1. silicon vacancy near the interface of SiO2 with the (001) surface of relaxed Si0.75Ge0.25, 7.9 Å into Si0.75Ge0.25 from interface 1, local environment 1 Ge + 3 Si: HSE (remark: one site in one model; shallow levels aren't counted; the defect moves or rebonds away from this site) lowest-energy charge state with the Fermi level at the Si0.75Ge0.25 valence band edge 0.00 e, stable charge state for the Fermi level at the Si0.75Ge0.25 conduction band minimum -2 e
2. Zn on Si's site near the interface of pseudomorphic Si0.75Ge0.25 on Si(001), 2.0 Å on the Si side of interface 1, site bonded to 4 Si atoms: r²SCAN (remark: one site in one model; shallow levels aren't counted) lowest-energy charge state with the Fermi level at the Si0.75Ge0.25 valence band edge -1 e, stable charge state for the Fermi level at the Si0.75Ge0.25 conduction band minimum -2 e